First-principles data

[DFT (r2SCAN)] SnTa₃B₂ [P6₃/mmc]: formation energy = -0.54 eV/atom
[DFT (r2SCAN)] In₃ZrHf₂ [Cmmm]: formation energy = -0.32 eV/atom
[r2SCAN+rVV10] SnBiCsTe₃ [P2₁/m]: mean Bader charge (Cs) = 0.77 e, mean Bader charge (Bi) = 0.87 e, mean Bader charge (Sn) = 0.50 e, mean Bader charge (Te) = -0.72 e
[r2SCAN+U] Ca2LaMn2O7 [Cmcm]: electrons per atom (filled shells, La 5d) = 1.1, band centre from the Fermi level (filled shells, La 5d) = -4.46 eV, electrons per atom (filled shells, La 4f) = 0.2, band centre from the Fermi level (filled shells, La 4f) = -3.48 eV, electrons per atom (filled shells, Mn 3d) = 4.9, band centre from the Fermi level (filled shells, Mn 3d) = -4.84 eV
[DFT (r2SCAN)] europium disilicate [Pnma]: hole mass (along b) = 1.6 m_e, hole mass (along c) = 2.5 m_e, hole mass (along a) = 26 m_e
[r2SCAN shifted to the HSE06 gap] AgYSr₂S₄ [P2/m]: calculated onset above band gap = 1.18 eV, onset of direct absorption at 10 per μm = 3.82 eV, direct absorption at 589 nm = 0.00 per μm, efficiency of an ideal solar cell 0.5 μm thick by direct absorption = 3.1 %
[DFT (r2SCAN)] Sc₂CaS₄ [Pnma]: mean Bader charge (Ca) = 1.55 e, mean Bader charge (Sc) = 1.89 e, mean Bader charge (S) = -1.33 e
[r2SCAN+rVV10] PuPb₃Na₂Se₆ [C2/m]: field gradient Vzz (Na) = -0.191 ×10²¹ V/m², field gradient's asymmetry (Na) = 0.62, quadrupole coupling size (Na) = 0.479 MHz, highest NQR line (Na) = 0.255 MHz
[r2SCAN+rVV10] CrSnSe2 [P21/m]: magnetic moment = 0.00 μB/atom
[DFT (r2SCAN)] SnAuV₆ [Amm2]: shear modulus = 58.6 GPa, Young's modulus = 154 GPa, Poisson ratio = 0.31, density = 8.49 g/cm³, hydrostatic bulk modulus = 137 GPa, universal anisotropy index = 0.93
[DFT (r2SCAN)] NiV₃Hf₂ [R3̄m]: unscreened plasma energy of free electrons = 3.26 eV, least unscreened plasma energy over polarisations = 2.78 eV, lowest plasmon = 19.70 eV, plasmonic quality −ε1/ε2 at 633 nm = 0.31, sunlight absorbed by an opaque piece = 36 %, daylight through a 10 nm film = 21 %
[DFT (r2SCAN)] Rh₅Sc₂GeB₂ [P4/mbm]: states at the Fermi level per eV per atom of its element (Sc 3d) = 0.16, states at the Fermi level per eV per atom of its element (Rh 4d) = 0.19, states at the Fermi level per eV per atom of its element (Ge 4s) = 0.056, states at the Fermi level per eV per atom of its element (Ge 4p) = 0.13, states at the Fermi level per eV per atom of its element (B 2p) = 0.093